DFT results

Crystal	System	Theory	Remark	Al-H distance in the transition state (breaking bond) [Å]	Magnitude of the transition state's imaginary frequency (rigid slab) [cm-1]	Net Bader charge on the adsorbate in the transition state [e]	Zero-point correction to the forward barrier [eV]
the reaction AlH(CH3)2* → Al(CH3)2* + H* on Al-terminated RuAl(100) precovered with 2.5 (EtCp) per nm²	1.61 nm² cell	rev-vdW-DF2	the layer rearranges into a higher form than its reference, and a lower one may exist; the search may have missed a lower arrangement of the layer	4.06	759	-0.15	-0.08